DFT (r2SCAN) run on intermetallic ScCoZn (Imma, no. 74), (100) in-plane biaxial strain of +2%, no out-of-plane cell relaxation finished: average nearest-neighbor distance = 2.617 Å, minimum distance from Co to its nearest neighbors = 2.507 Å, longest center-to-vertex distance in the Co coordination polyhedron = 2.982 Å